{"formula": "amorphous InGaZnO4 quenched at 3 K/ps", "case": "O atom (neighbours Zn at 1.95 Å (which has 4 O), In at 2.01 Å (4 O), In at 2.09 Å (5 O)), defect-free, melt-quenched sample 2", "xc": "LAK ΔSCF on r2SCAN geometries", "remark": "not checked against measurements; a learned potential made the glass", "O 1s core-level shift (CLS) from the mean O binding energy in the pristine film [eV]": -0.25}